Calculated properties

Zn2TeSe (space group R3m)
functional: DFT-r2SCAN
r2SCAN electronic dielectric constant: 7.22

Cd2Si2As3P (space group C2)
functional: DFT-r2SCAN
r2SCAN electronic dielectric constant: 10.88

strontium metaniobate (space group P2₁/c, #14)
functional: DFT-r2SCAN
r2SCAN electronic dielectric constant: 4.71

Al₂As₃In (space group Cc, #9)
functional: DFT-r2SCAN
r2SCAN electronic dielectric constant: 9.19

silver tungsten sulfide (space group I4̄2m, #121)
functional: DFT-r2SCAN
r2SCAN electronic dielectric constant: 6.16

Ba₁₀Bi₇Nb₃O₃₀ (space group P1̄, #2)
functional: DFT-r2SCAN
r2SCAN electronic dielectric constant: 6.51

Cu2MgSiS4 (space group Pmn21)
functional: DFT-r2SCAN
r2SCAN electronic dielectric constant: 6.02

calcium selenate (space group I4₁/a, #88)
functional: DFT-r2SCAN
r2SCAN electronic dielectric constant: 3.10

Ga₂Mg₂S₅ (space group P3̄m1, #164)
functional: DFT-r2SCAN
r2SCAN electronic dielectric constant: 5.16

GeS₄Zn₂ (space group I4̄2m, #121)
functional: DFT-r2SCAN
r2SCAN electronic dielectric constant: 5.46

calcium magnesium oxide (space group Pmmn, #59)
functional: DFT-r2SCAN
r2SCAN electronic dielectric constant: 3.37

Ba₂O₆SrTe (space group R3̄, #148)
functional: DFT-r2SCAN
r2SCAN electronic dielectric constant: 3.63

Ca₃MoN₄ (space group Pmn2₁, #31)
functional: DFT-r2SCAN
r2SCAN electronic dielectric constant: 4.97

SrAl4O7 (space group C2/c)
functional: DFT-r2SCAN
r2SCAN electronic dielectric constant: 2.66

CaB2O4 (space group Pbcn)
functional: DFT-r2SCAN
r2SCAN electronic dielectric constant: 2.75

magnesium telluride (space group F4̄3m, #216)
functional: DFT-r2SCAN
r2SCAN electronic dielectric constant: 4.97

Ba₃Lu₂O₆ (space group I4/mmm, #139)
functional: DFT-r2SCAN
r2SCAN electronic dielectric constant: 3.92

copper zinc silicon sulfide (space group Pmn2₁, #31)
functional: DFT-r2SCAN
r2SCAN electronic dielectric constant: 6.69

CaGeO₅Ti (space group C2/c, #15)
functional: DFT-r2SCAN
r2SCAN electronic dielectric constant: 4.32

Y2(CN2)3 (space group R-3c)
functional: DFT-r2SCAN
r2SCAN electronic dielectric constant: 3.50

O₄PbSi (space group I4̄, #82)
functional: DFT-r2SCAN
r2SCAN electronic dielectric constant: 3.19

ordered CuIn₀.₅Al₀.₅Te₂ (space group I4̄, #82)
functional: DFT-r2SCAN
r2SCAN electronic dielectric constant: 9.93

CuGa3As2Se2 (space group P-4m2)
functional: DFT-r2SCAN
r2SCAN electronic dielectric constant: 11.43

SiNCl (space group Pca21)
functional: DFT-r2SCAN
r2SCAN electronic dielectric constant: 2.93